First-principles data

At the DFT (r2SCAN) level, a Zn atom (bonded to 4 O; 2.85 Å from the defect) at interstitial H (charge +1; as a hydroxyl; nearest metals Ga at 2.4 Å, In at 2.6 Å, In at 2.6 Å, Zn at 2.7 Å and Zn at 2.9 Å) in amorphous phase of In-Ga-Zn-O with 1:3:6 cation stoichiometry (remark: not checked against measurements; a learned potential made the glass; without the cell's charged background, about 0.2 eV higher per unit of positive charge; with the core hole its sign may differ) shows an initial-state zinc 1s core-electron binding energy minus its mean value in the film without defects of 0.21 eV and an initial-state contribution to the Zn 1s binding energy shift, referenced to the same atom with no defect present of 0.12 eV.
At the RPBE//r²SCAN+rVV10 level, the etch step (*Si)3SiCl + H2O(g) → (*Si)2SiCl(OH) + *SiH (H2O breaking the Si-Si back bond) on Si(111), with one H on each top Si atom (1.15 nm² cell) (remark: not checked against measurements) shows a pre-reaction adsorption energy (negative = favorable) of 0.02 eV and a reaction energy from separated reactants to product of 0.68 eV.
According to ωB97M-V//ωB97X-D3(BJ), gaseous Ru(C6H6)(chd) (name: (benzene)(1,3-cyclohexadiene)ruthenium) (remark: not checked against measurements) has an IE_v of 6.77 eV and an adiabatic IP of 6.16 eV.
According to scalar-relativistic r²SCAN, an isolated pair of neutral Tc and Pb atoms (lowest electronic state found, classical scattering by the repulsive part of the potential, by centre-of-mass energy) (remark: not checked against measurements) has an elastic momentum-transfer cross section Qm at 100 eV of 5.73 Å², an elastic momentum-transfer cross section Qm at 300 eV of 3.68 Å², an elastic momentum-transfer cross section Qm at 1000 eV of 2.11 Å² and an elastic momentum-transfer cross section Qm at 3000 eV of 1.18 Å².
At the RPBE-D3//r²SCAN+rVV10 level, AlMe2Cl adsorbed on bare β-Si3N4(10-10) (coverage 0.76 per nm², reacted: split into AlCH3 (on N), CH3 (on Si) and Cl (on Si), 1 Al-C and 1 Al-Cl bonds opened) (remark: not checked against measurements; counts from the monomer, though the vapour can be largely dimers) shows an E_ads for reactive adsorption from the gas phase (negative if exothermic) of -6.86 eV.
According to rev-vdW-DF2//r²SCAN+rVV10, the reaction O-H* + Ru(EtCp)2 → O-Ru(EtCp)* + EtCpH (Ru(EtCp)2 = bis(ethylcyclopentadienyl)ruthenium) at a full inhibitor layer of acetylacetone (enol) (bound by Hacac + OH* → C5H7O2* + H2O; 3.3 per nm²), less one molecule per cell, on a-HfO₂ slab with 6.7 surface OH per nm² (1.19 nm² supercell) (remark: not checked against measurements; a higher saddle may lie on the way; crowded by its periodic images; from a constrained structure, not a true saddle; one patch of a glass that a learned potential made) has an activation barrier relative to the adsorbed state of 3.19 eV.
According to r²SCAN+rVV10, the reaction O-H* + Ru(tmm)(CO)3 → O-Ru(CO)3(tmm·H)* (Ru(tmm)(CO)3 = tricarbonyl(trimethylenemethane)ruthenium) at a full inhibitor layer of butyl(dimethylamino)dimethylsilane (bound by SiMe2(nBu)(NMe2) + H* → SiC6H15* + C2H7N; 2.1 per nm²) on a-SiO₂ slab with 4.1 surface OH per nm² (1.45 nm² supercell) (remark: not checked against measurements; one patch of a glass that a learned potential made; the slab has a lower form) has a reaction energy before product desorption, relative to the separated reactants of 0.16 eV.
According to hybrid DFT (HSE06), an O vacancy in amorphous In-Ga-Zn oxide (In:Ga:Zn = 5:1:3) (168-atom sample no. 5) (remark: a learned potential made the glass; not checked against measurements; the RPA puts such levels lower in energy; corrected for the glass's own relaxation) has an EC − ε(+2/0) with each charge state at its lowest-energy site of -0.34 eV.